Computed values

Task: estimate the r²SCAN+rVV10 result for an orthorhombic (Pca2_1) HfO2(001) ferroelectric capacitor with W(110) electrodes at zero bias (8 cation planes thick, bcc W strained to fit the film, abrupt single-domain model, polarization counted from cubic fluorite, with 1/2 H added for each outermost cation at its top interface, polarized toward the top interface, at the interface that the polarization points toward) (remark: not checked against measurements).
Answer: density of atomic contacts across the interface between film-side H and electrode-side W 5.1 per nm², minimum distance between H in the film and W in the electrode 1.77 Å, average H–W contact length (H in the film, W in the electrode) 1.85 Å, density of atomic contacts across the interface between film-side O and electrode-side W 8.9 per nm², minimum distance between O in the film and W in the electrode 2.05 Å and average O–W contact length (O in the film, W in the electrode) 2.13 Å